Computed values

Task: estimate the optB88-vdW//rev-vdW-DF2 result for the reaction MoO(CH3)Cl2* + H* → MoOCl2* + CH4* on Mo(110) (remark: the same calculation in rev-vdW-DF2 missed its lab check; a bond is so stretched that an adsorbate may be little more than its pieces; a lower path, on which other bonds change too, may exist; the barrier may be far too high, as the path may not begin at the reactant's lowest pose; further bonds break past the saddle).
Answer: E_a relative to separately adsorbed reactants 1.60 eV